homogeneous gas-phase protolytic reaction between GaClF2 and HCl producing GaCl2F and HF | PBE0-D3(BJ)//ωB97X-D3(BJ) | enthalpy change from reactants to products at 298 K -35.1 kJ mol⁻¹
gas-phase dissociative electron attachment e⁻ + S(OH)(OtBu) → S(OH)⁻ + OtBu | CCSD(T)//ωB97X-D3(BJ) (remark: not checked against measurements) | thermodynamic threshold (T = 0 K) 1.26 eV
hexagonal Zr (zirconium) (P63/mmc), vacancy-assisted Pt migration, substituting for Zr, as a complex with a vacant Zr site | optB86b-vdW on r2SCAN geometries (remark: the same calculation in r2SCAN missed its lab check on differences between solutes) | activation energy of diffusion with equilibrium vacancies 2.94 eV | Q at fixed vacancy concentration 0.77 eV
clean (101) facet of anatase-phase TiO2, ordered monolayer of the carboxylic acid C12H22O2 (R-COOH → RCOO* + H*, R = undec-10-enyl, H* on a surface anion), surface density 5.17 molecules per nm², 2 in each cell | rev-vdW-DF2 | number of gauche dihedrals in the tail chains 0 per cell | average number of bonds to the surface 1 per molecule | average O–Ti bond length (molecule–surface) 1.95 angstrom